{"formula": "sodium radium rhodium fluoride (NaRaRhF6)", "sg": "P312", "xc": "r2SCAN+SOC", "split-off energy Δso [eV]": 0.24, "energy separation of the spin-split valence bands [meV]": 37, "conduction-band spin splitting [meV]": 25}
{"formula": "YMg3Ag4", "sg": "P4/mmm", "xc": "r2SCAN meta-GGA", "remark": "metallic, and in good metals electrons carry most of the heat", "B/G": 2.41, "longitudinal sound velocity [km s⁻¹]": 4.15, "shear sound velocity [km s⁻¹]": 2.15, "mean acoustic wave velocity [km s⁻¹]": 2.40, "θD [K]": 265, "minimum lattice thermal conductivity κ_min [W m-1 K-1]": 0.64}
{"formula": "Sc-Ir-Cu-Ga compound Sc4IrCu2Ga", "sg": "R-3m", "xc": "r2SCAN meta-GGA", "plasma frequency ωp [eV]": 3.87, "root mean square (RMS) electron velocity on the Fermi surface [×10⁵ m/s]": 4.29, "product of resistivity and mean free path [×10⁻¹⁶ Ω m²]": 14.7, "minimum plasma energy ħω_p [eV]": 3.73, "ωp,max [eV]": 3.93, "product of bulk resistivity and mean free path (ρ0λ) along the optimal axis [×10⁻¹⁶ Ω m²]": 14.2}
{"formula": "Sc-Zr-Zn compound ScZr2Zn", "sg": "Cm", "xc": "r2SCAN meta-GGA", "interband part of Im ε(ω) at a photon energy of 0.5 eV": 65, "interband part of Im ε(ω) at a photon energy of 0.75 eV": 51, "interband part of Im ε(ω) at a photon energy of 1 eV": 46, "interband part of Im ε(ω) at a photon energy of 1.25 eV": 36, "interband part of Im ε(ω) at a photon energy of 1.5 eV": 30, "interband part of Im ε(ω) at a photon energy of 2 eV": 22}